Computed values

Task: estimate the binary-encounter-Bethe (BEB) theory on Hartree-Fock orbitals with an ωB97M-V threshold result for gaseous CrO2Cl (name: chlorodioxochromium) (remark: not checked against measurements; its ionization threshold is unsure).
Answer: total EI cross section (12 eV) 0.0277 Å²

Q: What does binary-encounter-Bethe (BEB) theory on G0W0 levels//ωB97X-D3(BJ) give for gaseous ScCl2(SH) (name: dichloro(sulfanyl)scandium) (remark: not checked against measurements)?
A: The total EI cross section (12 eV) is 0.382 Å², the total EI cross section (15 eV) is 2.66 Å², the total EI cross section (20 eV) is 6.39 Å², the total EI cross section (30 eV) is 10.9 Å², the total EI cross section (50 eV) is 14.1 Å² and the total EI cross section (70 eV) is 14.5 Å².

Q: What does binary-encounter-Bethe (BEB) theory on G0W0 levels//ωB97X-D3(BJ) give for gaseous SiF3(StBu) (name: (tert-butanethiolato)trifluorosilane) (remark: not checked against measurements)?
A: The total EI cross section (12 eV) is 0.355 Å², the total EI cross section (15 eV) is 1.75 Å², the total EI cross section (20 eV) is 5.65 Å², the total EI cross section (30 eV) is 12.3 Å², the total EI cross section (50 eV) is 18.2 Å² and the total EI cross section (70 eV) is 19.8 Å².

Q: What does binary-encounter-Bethe (BEB) theory on G0W0 levels//ωB97X-D3(BJ) give for gaseous LaCl2(OEt) (name: dichloro(ethoxo)lanthanum) (remark: not checked against measurements)?
A: The total EI cross section (12 eV) is 0.817 Å², the total EI cross section (15 eV) is 3.68 Å², the total EI cross section (20 eV) is 8.32 Å², the total EI cross section (30 eV) is 14.5 Å², the total EI cross section (50 eV) is 19.5 Å² and the total EI cross section (70 eV) is 20.4 Å².